Simulation summary

Formula, Symmetry, System, Functional, Remark, Result
Hf₃TiC₂N₂, #99, "Se_N (next to 2 Hf and 4 Ti), 1 out of 8", DFT (r2SCAN), -, density of states within about 0.4 eV of the Fermi level 0.194 states/eV per atom
Na₂LiN₃O₆, #44, -, DFT (LDA), doubtful: it includes the strain energy of another functional's geometry, energy of mixing from NaNO2 and LiNO2 in the Imm2 structure 11.84 meV/atom
Ta5Nb, P2/m, "(100) surface, 8.5 Å film", DFT-PBEsol, -, mean distance to the nearest neighbour 2.690 Å; distance between the film's outermost nuclei 6.949 Å; shortest distance between two atoms 2.603 Å
TaMo₃S₄Se₄, #156, "neutral Mo_Se (site 2 of 4), simulation box of 36 atoms", optB88-vdW, -, density of states within about 0.4 eV of the Fermi level 0.313 states/eV per atom
Co3Ge2S2, R-3m, -, DFT-PBEsol, -, density 6.955 g/cm³; mean distance to the nearest neighbour 2.237 Å; lattice constant a 5.099 Å; lattice constant c 12.29 Å; mean distance from S to its 3 nearest neighbours 2.118 Å
Pt₆SiGe₂, #174, -, SevenNet-0 (machine-learned potential), -, volume 15.7 Å³/atom
antifluorite K₂O(110) surface, -, t_film = 11.2 Å, PBE+D3(BJ), doubtful: it includes the strain energy of another functional's geometry, surface energy 0.53 J/m2
MgZnO₂(11-20) surface, #156, t_film = 6.6 Å, DFT (LDA), doubtful: it includes the strain energy of another functional's geometry, surface energy 1.36 J/m2
Ga₃PAsSb(010) surface, #8, t_film = 4.1 Å, PET-MAD-S 1.6 (machine-learned potential), -, surface energy 0.53 J/m2
TaW₂, #69, -, DFT-PBEsol, -, density of states within about 0.2 eV of the Fermi level 0.438 states/eV per atom; mean Fermi velocity 7.847 10⁵ m/s
Mg₂ZnO₃(001) surface, #71, t_film = 9.1 Å, hybrid DFT (HSE06), -, computed smallest direct gap 2.784 eV
CaCdSn₂O₆, #146, -, DFT-PBEsol, -, electron effective mass 0.25 m_e
BiSb5Te6, P3m1, "Se substituting for Te (site 1 of 6), 1 in 18", PBE+D3, doubtful: it includes the strain energy of another functional's geometry, substitution energy -0.10 eV
CsNa₂BO₃, -, "thin (100)-oriented layer, ca. 9 Å thick, outermost oxygen exchanged for selenium", PBE0@PBE, -, computed smallest direct gap 3.661 eV
rocksalt TiC(110) surface, #225, t_film = 9.1 Å, WC, -, density of states within about 0.2 eV of the Fermi level 0.390 states/eV per atom
Zr₃TiGe₄Si₄, #21, -, DFT (r2SCAN), -, formation energy -0.49 eV/atom